First-principles data

r²SCAN+rVV10 gives amorphous Ge32S68 (remark: a learned potential made the glass; this method failed its lab check; its conductivities tend to be low) a harmonic (Allen-Feldman) thermal conductivity at 100 K of 0.162 W/(m·K), a harmonic (Allen-Feldman) thermal conductivity at 150 K of 0.184 W/(m·K), a harmonic (Allen-Feldman) thermal conductivity at 200 K of 0.197 W/(m·K), a harmonic (Allen-Feldman) thermal conductivity at 250 K of 0.204 W/(m·K), a harmonic (Allen-Feldman) thermal conductivity at 400 K of 0.214 W/(m·K) and a harmonic (Allen-Feldman) thermal conductivity at 500 K of 0.217 W/(m·K).
r²SCAN+rVV10 gives a-Ta0.35Ti0.07Te0.58O2.175 (remark: a learned potential made the glass) an average O Born effective charge Z* of -2.36 e, an average Ta Born effective charge Z* of 6.43 e, an average Te Born effective charge Z* of 4.37 e and an average Ti Born effective charge Z* of 5.20 e.
r²SCAN+rVV10 predicts that a-Sb0.11Te0.5Se0.39 (remark: a learned potential made the glass) has a harmonic lattice specific heat CV at 500 K of 0.229 J g⁻¹ K⁻¹ and a harmonic lattice specific heat CV at 600 K of 0.229 J g⁻¹ K⁻¹.
r²SCAN+rVV10 predicts that a-Si0.81Zr0.19O2 (remark: a learned potential made the glass) has a mass density of 2.75 g/cc.
r²SCAN+rVV10 gives amorphous silicon calcium oxynitride (Ca/(Si+Ca) = 0.2, N/(N+O) = 0.52) (remark: a learned potential made the glass; this method failed its lab check; its conductivities tend to be low) a harmonic (Allen-Feldman) thermal conductivity at 600 K of 1.26 W/(m·K).
r²SCAN+rVV10 gives a-In0.51Zn0.22Sn0.18Hf0.09O1.525 (remark: a learned potential made the glass) a mass density of 6.896 g/cc, a Young's modulus of elasticity of 107.615 GPa, an average coordination number of the cations of 5.455, an average bond length of 2.106 Å and a ΔE_form of -1.944 eV atom⁻¹.
r²SCAN+rVV10 gives amorphous Si60Mg40 oxide (remark: a learned potential made the glass) a dielectric constant (electronic part) of 2.48 and a static dielectric constant of 6.39.
r²SCAN+rVV10 predicts that amorphous aluminum magnesium oxynitride (Mg/(Al+Mg) = 0.25, N/(N+O) = 0.1) (remark: a learned potential made the glass) has a mass density of 3.072 g/cc, a Young's modulus of elasticity of 149.307 GPa, an average coordination number of the cations of 4.492, an average bond length of 1.869 Å and a ΔE_form of -2.945 eV atom⁻¹.
hybrid DFT (HSE06) gives In on Ti's site in amorphous TiO2 (mean over sites) (remark: this method missed its lab check; a learned potential made the glass; only 1 of 6 sites gave a value) a vertical charge transition level above the VBM, charge -3 to -2 of 1.73 eV and a vertical CTL (-3 → -2) depth from the CBM of 2.46 eV.
DFT (r2SCAN) gives a-In0.05Ge0.09Sb0.23Se0.63 (remark: a learned potential made the glass) a static dielectric constant of 16.611.
r²SCAN+rVV10 gives amorphous Ge23Si5Te62Se10 (remark: a learned potential made the glass) a mass density of 5.12 g/cc.
DFT (r2SCAN) gives amorphous Fe64B25Ni11 (remark: a learned potential made the glass) a mass density of 7.387 g/cc, an average coordination number Z of 12.03, an average bond length of 2.434 Å and a ΔE_form of -0.012 eV atom⁻¹.